Relaxed structures from a DFT study of Au on Al's site at the Sb core of the 30° Shockley partial in AlSb (F-43m)

They can include metastable forms and reference structures, such as a clean host or a free molecule. Learned potentials proposed many of the starting structures, and made any amorphous part.

Carriers that the clean core traps (288 Al and 288 Sb atoms, charge +2), relaxed in r2SCAN:
576
Lattice="23.3494 -21.4254 1.0394 22.1577 21.4254 -0.9375 0 0 17.4789" pbc="T T T"
Sb 13.609 10.25 -0.4
Al 16.15 11.129 -0.265
Al 31.294 11.138 -0.33
Sb 18.727 6.686 -0.213
Sb 26.309 6.67 -0.179
Al 21.256 7.564 -0.178
Al 28.825 7.554 -0.236
Sb 21.227 10.241 -0.195
Sb 28.789 10.226 -0.244
Al 23.752 11.123 -0.191
Sb 16.18 13.813 -0.237
Sb 23.753 13.801 -0.153
Al 18.718 14.697 -0.164
Al 26.272 14.689 -0.187
Sb 23.871 3.107 -0.089
Al 18.799 4.013 -0.138
Al 26.387 3.997 -0.115
Sb 18.79 17.377 -0.068
Sb 26.299 17.366 -0.103
Al 24.002 0.435 0.042
Al 16.57 0.458 0.047
Al 21.328 18.283 -0.046
Sb 14.114 -0.487 0.135
Al 14.141 -3.169 0.298
Al 29.273 -3.12 0.257
Sb 31.911 -7.562 0.423
Sb 34.462 -3.914 0.418
Al 11.685 -6.868 0.499
Al 34.442 -6.619 0.525
Sb 11.711 -4.238 0.504
Sb 9.135 -7.632 0.638
Al 6.644 -3.149 0.765
Al 37.02 -3.073 0.909
Sb 6.698 -0.456 0.926
Al 4.25 0.489 1.042
Sb 44.9 -0.46 1.165
Al 42.399 0.449 1.238
Sb 4.608 3.145 1.316
Sb 37.195 -0.413 1.381
Al 7.177 4.015 1.39
Sb 7.237 6.694 1.494
Al 37.579 4.079 1.617
Sb 37.623 6.739 1.664
Al 9.789 7.549 1.702
Sb 12.438 3.075 1.824
Sb 35.075 3.249 1.816
Al 32.587 7.618 1.809
Sb 32.568 10.278 1.832
Al 12.342 11.17 1.761
Sb 14.909 6.684 1.867
Sb 30.095 6.677 1.941
Sb 17.427 10.248 1.933
Al 27.53 11.114 1.949
Sb 10.436 -0.671 1.993
Al 14.966 4.006 1.952
Al 30.162 4.002 2.01
Sb 22.524 6.674 2.015
Al 17.444 7.569 1.959
Al 25.045 7.557 2.006
Sb 25.011 10.231 1.991
Al 19.959 11.129 1.987
Sb 19.975 13.809 2.025
Sb 27.519 13.786 1.981
Al 22.503 14.698 2.041
Sb 32.742 -0.459 2.122
Sb 20.074 3.117 2.069
Sb 27.655 3.106 2.074
Al 22.598 4 2.083
Sb 22.559 17.377 2.136
Al 25.083 18.283 2.108
Sb 25.303 -0.457 2.222
Al 20.237 0.447 2.245
Al 27.816 0.434 2.185
Sb 17.729 -0.448 2.292
Al 12.82 0.45 2.253
Sb 20.4 -18.296 2.396
Al 22.92 -17.386 2.353
Sb 22.994 -14.711 2.444
Sb 22.93 -4.012 2.376
Al 17.877 -3.122 2.404
Al 25.453 -3.129 2.383
Al 17.974 -13.803 2.509
Al 25.522 -13.82 2.452
Sb 17.98 -11.133 2.537
Sb 25.548 -11.143 2.484
Al 28.081 -10.259 2.531
Al 20.497 -10.246 2.486
Sb 20.473 -7.572 2.467
Sb 28.073 -7.581 2.502
Al 22.994 -6.687 2.451
Sb 15.376 -4.031 2.498
Sb 30.565 -4.014 2.483
Al 33.09 -3.082 2.536
Al 15.421 -6.706 2.55
Al 30.606 -6.691 2.584
Al 10.399 -3.285 2.615
Al 35.053 0.712 2.633
Sb 33.164 -11.18 2.69
Al 12.936 -10.29 2.677
Sb 12.921 -7.627 2.709
Sb 35.713 -7.558 2.741
Al 7.873 -6.757 2.837
Sb 7.884 -4.092 2.899
Al 38.261 -6.705 2.977
Al 8.162 0.459 2.997
Sb 38.323 -4.023 3.072
Al 40.882 -3.146 3.162
Sb 3.08 -0.459 3.234
Al 0.588 0.462 3.3
Sb 41.151 -0.475 3.403
Al 38.651 0.398 3.52
Sb 8.5 3.085 3.558
Sb 38.803 3.098 3.756
Al 11.077 3.913 3.942
Sb 11.073 6.616 3.916
Al 36.368 7.609 3.867
Al 33.872 4.176 4.01
Sb 33.831 6.814 4.002
Al 13.607 7.553 4.029
Sb 13.609 10.248 3.971
Al 31.309 11.138 4.036
Al 28.833 7.567 4.13
Sb 28.796 10.239 4.124
Al 16.147 11.135 4.106
Sb 16.17 13.821 4.137
Sb 16.253 3.114 4.178
Sb 31.429 3.102 4.182
Al 18.789 4.002 4.236
Sb 18.721 6.678 4.159
Sb 26.318 6.673 4.188
Al 21.251 7.561 4.193
Sb 21.227 10.239 4.174
Al 23.753 11.126 4.179
Sb 23.764 13.806 4.214
Al 18.709 14.698 4.211
Al 26.286 14.697 4.182
Al 31.524 0.406 4.333
Sb 23.875 3.11 4.277
Al 26.388 3.998 4.252
Sb 18.77 17.378 4.315
Sb 26.341 17.379 4.263
Al 21.305 18.281 4.33
Sb 21.535 -0.451 4.418
Sb 29.022 -0.463 4.414
Al 24.041 0.439 4.398
Al 16.406 0.45 4.445
Sb 24.164 -18.287 4.535
Al 26.702 -17.381 4.547
Al 19.144 -17.397 4.593
Sb 26.782 -14.706 4.641
Al 21.734 -13.819 4.635
Sb 24.261 -7.577 4.645
Sb 19.151 -4.017 4.585
Sb 26.731 -4.021 4.591
Al 21.662 -3.124 4.553
Al 29.259 -3.126 4.634
Sb 13.876 -0.469 4.562
Sb 19.217 -14.718 4.679
Al 29.322 -13.821 4.709
Sb 21.753 -11.141 4.669
Sb 29.36 -11.139 4.729
Al 16.722 -10.254 4.732
Al 24.278 -10.253 4.665
Sb 16.699 -7.584 4.72
Al 19.211 -6.69 4.654
Al 26.79 -6.696 4.673
Al 14.098 -3.139 4.672
Sb 14.216 -11.161 4.831
Sb 31.916 -7.558 4.792
Sb 34.482 -3.911 4.782
Al 31.901 -10.253 4.85
Al 11.626 -6.696 4.876
Al 34.45 -6.617 4.891
Sb 11.589 -3.999 4.888
Sb 9.129 -7.619 5.008
Al 6.709 -3.155 5.131
Sb 6.974 -0.472 5.238
Al 35.111 0.711 5.248
Al 37.062 -3.105 5.259
Al 4.447 0.459 5.373
Sb 44.82 -0.46 5.561
Al 42.321 0.451 5.645
Sb 37.43 -0.48 5.729
Sb 4.638 3.131 5.675
Al 7.196 4.006 5.739
Sb 7.248 6.687 5.851
Al 37.604 4.081 5.955
Sb 37.632 6.74 6.033
Sb 35.116 3.228 6.142
Al 9.795 7.549 6.064
Al 12.342 11.172 6.13
Sb 12.398 3.049 6.217
Sb 14.896 6.665 6.242
Al 32.581 7.627 6.212
Sb 32.566 10.285 6.215
Al 14.943 3.981 6.331
Al 30.151 4.007 6.347
Sb 30.089 6.682 6.31
Al 17.435 7.558 6.328
Sb 17.423 10.24 6.299
Al 27.529 11.11 6.319
Sb 20.081 3.117 6.436
Sb 27.646 3.107 6.443
Sb 22.526 6.674 6.383
Al 25.048 7.556 6.372
Sb 25.01 10.23 6.36
Al 19.957 11.124 6.355
Sb 19.978 13.804 6.39
Sb 27.514 13.781 6.357
Al 22.506 14.697 6.405
Sb 32.959 -0.399 6.479
Al 22.603 4 6.452
Sb 22.567 17.376 6.493
Al 25.091 18.288 6.463
Sb 17.76 -0.454 6.593
Sb 25.271 -0.461 6.613
Al 20.26 0.447 6.578
Al 27.773 0.433 6.586
Al 22.907 -17.384 6.727
Sb 20.384 -18.295 6.77
Sb 22.989 -14.709 6.815
Al 25.517 -13.811 6.823
Sb 20.47 -7.572 6.844
Al 22.991 -6.688 6.824
Sb 15.379 -4.038 6.838
Sb 22.926 -4.014 6.753
Sb 30.59 -3.991 6.847
Al 17.88 -3.126 6.758
Al 25.448 -3.131 6.757
Al 12.665 0.431 6.804
Al 17.98 -13.801 6.876
Sb 17.981 -11.131 6.911
Sb 25.549 -11.135 6.854
Al 28.084 -10.25 6.904
Al 20.498 -10.246 6.859
Sb 28.083 -7.57 6.871
Al 15.427 -6.711 6.905
Al 33.122 -3.048 6.893
Al 12.936 -10.293 7.013
Sb 12.925 -7.632 7.004
Al 30.619 -6.675 6.951
Sb 33.166 -11.18 7.058
Sb 35.709 -7.556 7.113
Al 7.868 -6.767 7.216
Al 10.373 -3.279 7.191
Sb 7.863 -4.106 7.307
Al 38.254 -6.701 7.359
Sb 38.304 -4.017 7.47
Al 40.861 -3.136 7.546
Sb 3.125 -0.452 7.527
Al 0.627 0.463 7.616
Al 8.002 0.488 7.553
Sb 10.369 -0.662 7.807
Sb 41.056 -0.458 7.826
Sb 8.462 3.116 7.95
Al 38.547 0.47 7.978
Sb 38.784 3.145 8.141
Al 36.364 7.615 8.233
Al 11.055 3.928 8.324
Sb 11.063 6.627 8.289
Sb 13.609 10.25 8.339
Al 33.87 4.055 8.355
Sb 33.855 6.725 8.361
Al 13.602 7.555 8.399
Al 31.294 11.138 8.409
Sb 16.275 3.115 8.544
Sb 31.393 3.131 8.541
Sb 18.727 6.686 8.527
Al 28.825 7.554 8.503
Sb 21.227 10.241 8.544
Sb 28.789 10.226 8.495
Al 16.15 11.129 8.475
Al 23.752 11.123 8.549
Sb 16.18 13.813 8.503
Al 31.607 0.468 8.621
Sb 23.871 3.108 8.65
Al 18.799 4.013 8.601
Al 26.387 3.997 8.624
Sb 26.309 6.67 8.56
Al 21.256 7.564 8.561
Sb 23.753 13.801 8.586
Al 18.717 14.697 8.576
Al 26.272 14.689 8.553
Sb 26.298 17.366 8.637
Sb 29.099 -0.452 8.749
Sb 18.79 17.377 8.672
Al 21.328 18.283 8.694
Sb 21.489 -0.45 8.8
Al 24.002 0.435 8.782
Al 16.572 0.458 8.787
Sb 24.174 -18.287 8.895
Al 26.712 -17.384 8.902
Al 21.648 -3.122 8.924
Sb 14.117 -0.488 8.874
Al 19.142 -17.391 8.972
Sb 26.786 -14.708 9.001
Al 21.734 -13.817 9.008
Sb 21.757 -11.14 9.039
Al 24.282 -10.251 9.037
Sb 24.267 -7.574 9.014
Al 19.197 -6.687 9.026
Al 26.797 -6.69 9.041
Sb 19.133 -4.012 8.957
Sb 26.743 -4.013 8.957
Al 14.142 -3.169 9.037
Al 29.273 -3.12 8.996
Sb 19.215 -14.714 9.052
Al 29.329 -13.832 9.071
Sb 29.361 -11.148 9.097
Al 16.71 -10.254 9.103
Sb 16.682 -7.581 9.093
Sb 14.193 -11.14 9.2
Al 31.9 -10.257 9.218
Sb 31.911 -7.562 9.162
Al 11.685 -6.869 9.238
Sb 11.712 -4.239 9.243
Sb 34.462 -3.914 9.157
Al 34.442 -6.619 9.264
Sb 9.135 -7.632 9.378
Al 6.644 -3.149 9.505
Al 37.019 -3.073 9.648
Sb 6.697 -0.456 9.667
Al 4.249 0.49 9.782
Sb 44.9 -0.46 9.905
Al 42.399 0.449 9.977
Sb 37.195 -0.414 10.121
Sb 4.608 3.145 10.056
Al 7.178 4.015 10.129
Sb 7.237 6.694 10.234
Al 37.579 4.079 10.357
Sb 37.623 6.739 10.403
Al 9.789 7.549 10.441
Al 32.588 7.618 10.548
Al 12.342 11.17 10.501
Sb 12.439 3.074 10.564
Sb 35.075 3.249 10.556
Sb 14.908 6.684 10.607
Sb 32.568 10.277 10.571
Sb 10.435 -0.67 10.733
Al 14.966 4.006 10.692
Al 30.162 4.002 10.749
Sb 30.095 6.677 10.681
Al 17.444 7.569 10.698
Al 25.046 7.557 10.745
Sb 17.427 10.248 10.672
Sb 25.011 10.232 10.73
Al 19.959 11.129 10.726
Al 27.53 11.114 10.688
Sb 27.52 13.786 10.72
Sb 20.075 3.117 10.809
Sb 27.655 3.106 10.813
Al 22.598 4 10.823
Sb 22.524 6.674 10.755
Sb 19.975 13.81 10.764
Al 22.503 14.698 10.78
Al 25.083 18.283 10.848
Sb 32.742 -0.459 10.861
Al 27.816 0.434 10.924
Sb 22.559 17.377 10.875
Sb 25.303 -0.457 10.962
Sb 17.73 -0.448 11.031
Al 12.82 0.448 10.992
Al 20.238 0.448 10.985
Sb 20.4 -18.296 11.135
Al 22.92 -17.386 11.092
Sb 22.93 -4.012 11.116
Al 17.878 -3.122 11.143
Al 25.453 -3.129 11.122
Sb 22.994 -14.711 11.183
Al 17.974 -13.803 11.248
Al 25.523 -13.82 11.191
Sb 25.548 -11.143 11.223
Al 20.497 -10.246 11.225
Sb 20.473 -7.572 11.207
Sb 28.073 -7.581 11.241
Al 22.994 -6.686 11.19
Sb 15.377 -4.031 11.237
Sb 30.565 -4.014 11.222
Sb 17.98 -11.133 11.276
Al 28.081 -10.259 11.271
Al 15.421 -6.707 11.289
Al 30.606 -6.691 11.323
Al 33.09 -3.082 11.275
Sb 33.165 -11.18 11.43
Al 12.936 -10.29 11.416
Sb 12.922 -7.628 11.449
Al 10.4 -3.284 11.355
Al 35.053 0.711 11.372
Sb 35.713 -7.558 11.48
Al 7.873 -6.757 11.576
Sb 7.885 -4.092 11.639
Al 38.261 -6.705 11.716
Al 8.162 0.46 11.737
Sb 38.323 -4.023 11.811
Al 40.882 -3.146 11.901
Sb 3.08 -0.459 11.974
Al 0.588 0.462 12.04
Sb 41.151 -0.475 12.142
Al 38.651 0.398 12.26
Sb 8.5 3.085 12.298
Sb 38.803 3.098 12.496
Al 36.368 7.609 12.606
Al 11.078 3.913 12.681
Al 33.872 4.176 12.749
Sb 11.073 6.616 12.655
Sb 33.831 6.814 12.741
Sb 13.609 10.248 12.71
Al 13.607 7.553 12.768
Al 16.147 11.135 12.846
Al 31.309 11.138 12.776
Sb 16.254 3.115 12.917
Sb 31.429 3.102 12.922
Sb 18.721 6.678 12.898
Sb 26.318 6.673 12.928
Al 21.251 7.562 12.933
Al 28.833 7.567 12.869
Sb 21.228 10.24 12.913
Sb 28.796 10.239 12.863
Al 23.753 11.126 12.919
Sb 16.17 13.821 12.877
Al 26.287 14.697 12.921
Sb 23.875 3.11 13.016
Al 18.789 4.002 12.975
Al 26.388 3.998 12.991
Sb 23.765 13.806 12.954
Al 18.709 14.698 12.951
Sb 26.342 17.378 13.003
Al 24.041 0.439 13.138
Al 31.524 0.406 13.072
Sb 18.771 17.378 13.055
Al 21.306 18.281 13.07
Sb 21.536 -0.451 13.158
Sb 29.022 -0.463 13.154
Al 16.407 0.451 13.184
Sb 24.164 -18.287 13.275
Al 19.144 -17.396 13.333
Al 26.702 -17.381 13.287
Sb 19.151 -4.016 13.325
Sb 26.731 -4.021 13.33
Al 21.662 -3.124 13.293
Sb 13.879 -0.469 13.301
Sb 19.217 -14.718 13.419
Sb 26.782 -14.706 13.38
Al 21.734 -13.819 13.375
Al 29.322 -13.821 13.448
Sb 21.753 -11.141 13.408
Al 24.278 -10.253 13.405
Sb 24.261 -7.576 13.384
Al 19.211 -6.69 13.394
Al 26.79 -6.696 13.412
Al 14.099 -3.139 13.411
Al 29.259 -3.126 13.373
Sb 29.36 -11.139 13.469
Al 16.722 -10.254 13.472
Sb 16.699 -7.584 13.459
Sb 31.916 -7.558 13.531
Sb 34.482 -3.91 13.522
Sb 14.216 -11.161 13.57
Al 31.901 -10.253 13.589
Al 11.626 -6.697 13.615
Al 34.45 -6.617 13.631
Sb 11.591 -4 13.627
Sb 9.13 -7.619 13.747
Al 6.71 -3.155 13.869
Al 37.062 -3.105 13.999
Sb 6.975 -0.472 13.977
Al 35.111 0.712 13.988
Al 4.447 0.458 14.112
Sb 44.82 -0.46 14.3
Al 42.321 0.452 14.384
Sb 4.638 3.13 14.415
Sb 37.43 -0.48 14.469
Al 7.196 4.007 14.479
Sb 7.248 6.688 14.591
Al 37.604 4.081 14.694
Sb 37.632 6.74 14.773
Al 9.795 7.549 14.803
Sb 35.116 3.228 14.882
Al 12.342 11.172 14.87
Sb 12.398 3.049 14.956
Sb 14.896 6.665 14.981
Sb 30.089 6.682 15.05
Al 32.581 7.627 14.952
Sb 17.423 10.24 15.039
Sb 32.566 10.285 14.955
Al 14.944 3.982 15.07
Al 30.151 4.007 15.086
Sb 22.527 6.674 15.123
Al 17.435 7.558 15.068
Al 25.048 7.556 15.111
Sb 25.01 10.23 15.099
Al 19.957 11.124 15.095
Al 27.529 11.109 15.059
Sb 19.979 13.804 15.129
Sb 27.515 13.781 15.096
Al 22.506 14.697 15.145
Sb 32.959 -0.399 15.218
Sb 20.081 3.117 15.176
Sb 27.646 3.107 15.183
Al 22.603 4 15.191
Sb 22.568 17.376 15.233
Al 25.092 18.288 15.202
Sb 17.76 -0.454 15.333
Al 20.26 0.448 15.318
Al 27.773 0.433 15.325
Sb 25.271 -0.461 15.353
Sb 20.384 -18.295 15.51
Al 22.908 -17.384 15.466
Sb 22.926 -4.014 15.493
Al 17.88 -3.126 15.497
Al 25.448 -3.131 15.497
Al 12.664 0.43 15.542
Sb 22.989 -14.709 15.554
Al 17.98 -13.801 15.616
Al 25.517 -13.811 15.563
Sb 25.549 -11.135 15.593
Al 28.084 -10.25 15.643
Al 20.498 -10.245 15.598
Sb 20.47 -7.572 15.583
Sb 28.083 -7.57 15.611
Al 15.427 -6.711 15.645
Al 22.991 -6.688 15.564
Sb 15.379 -4.037 15.578
Sb 30.59 -3.991 15.586
Al 33.122 -3.048 15.632
Sb 17.981 -11.131 15.651
Sb 12.925 -7.632 15.744
Al 30.619 -6.675 15.69
Sb 33.166 -11.18 15.797
Al 12.936 -10.293 15.752
Sb 35.709 -7.556 15.853
Al 10.374 -3.279 15.929
Al 7.868 -6.767 15.955
Sb 7.863 -4.107 16.046
Al 38.254 -6.701 16.099
Sb 38.304 -4.017 16.209
Al 40.861 -3.136 16.285
Sb 3.126 -0.452 16.266
Al 8.002 0.49 16.291
Al 0.628 0.463 16.356
Sb 10.368 -0.662 16.546
Sb 41.056 -0.458 16.566
Al 38.547 0.47 16.718
Sb 8.462 3.116 16.689
Sb 38.784 3.145 16.88
Sb 11.063 6.627 17.028
Al 36.364 7.616 16.973
Al 11.055 3.928 17.063
Al 33.87 4.055 17.094
Sb 33.855 6.725 17.1
Al 13.602 7.556 17.138
Sb 16.274 3.115 17.284
Sb 31.393 3.131 17.28
Al 31.607 0.468 17.361
Sb 21.489 -0.45 17.539
Sb 29.099 -0.452 17.488
Sb 24.175 -18.287 17.634
Al 26.712 -17.384 17.642
Al 19.142 -17.391 17.711
Sb 26.786 -14.708 17.74
Al 21.734 -13.817 17.747
Sb 19.133 -4.012 17.697
Sb 26.743 -4.014 17.697
Al 21.648 -3.123 17.664
Sb 19.215 -14.714 17.791
Al 29.329 -13.832 17.81
Sb 21.757 -11.14 17.779
Sb 29.361 -11.147 17.836
Al 16.71 -10.254 17.842
Al 24.282 -10.251 17.776
Sb 16.682 -7.58 17.833
Sb 24.267 -7.574 17.753
Al 19.197 -6.687 17.765
Al 26.797 -6.69 17.78
Sb 14.193 -11.14 17.94
Al 31.9 -10.257 17.958
